bare Ru(0001), C atom (in C8H8O2Ru; bonded to O and Ru, and to 3 Ru of the surface; one of 2 alike) of reacted tricarbonyl(1,3-cyclohexadiene)ruthenium (split into C8H8O2Ru (on Ru) and CO (on Ru)), coverage 0.99 per nm² by PBEsol ΔSCF on r2SCAN+rVV10 geometries (remark: not checked against measurements; other products may be lower) → core-level C 1s binding-energy shift (relative to C bonded to O and Ru in gaseous Ru(chd)(CO)3, after adding the adsorbate-free surface's work function) -2.41 eV
(101)-oriented α-cristobalite SiO2 with a single-silanol surface concentration of 4.9 × 10¹⁴ cm⁻², C atom (in C12H31MoN4; bonded to 3 H and C; C-C 1.53 Å; one of 3 alike) of the adsorbed product of the step O-H* + Mo(NtBu)2(NMe2)2 → O-Mo(NtBu)(NHtBu)(NMe2)2*, coverage 0.61 per nm² by PBEsol ΔSCF on r2SCAN+rVV10 geometries (remark: not checked against measurements; the product may have lower forms) → core-level C 1s binding-energy shift (relative to C bonded to 3 H and C in gaseous Mo(NtBu)2(NMe2)2) 0.05 eV
diamond cubic Si (Fd-3m), Bi on Si's site next to C on Si's site, charge -1, atom: C with 3 Si at 1.88 to 1.90 Å, part of the defect by HSE06 ΔSCF on r2SCAN geometries (remark: such values missed their lab check; one k-point can split like atoms by about 0.3 eV) → C 1s binding energy minus that of carbon substituting for silicon in charge state 0 -2.08 eV
β-Si3N4(0001) with 6.0 NH2 and 6.0 NH per nm², C atom (in C12H30HfN3; bonded to 2 H, N and C; one of 6 alike) of the adsorbed product of the step N-H* + Hf(NEt2)4 → N-Hf(NEt2)3* + HNEt2, coverage 0.67 per nm² by PBEsol ΔSCF on r2SCAN+rVV10 geometries (remark: not checked against measurements; the product may have lower forms) → core-level C 1s binding-energy shift (relative to C bonded to 2 H, N and C in gaseous Hf(NEt2)4) -1.20 eV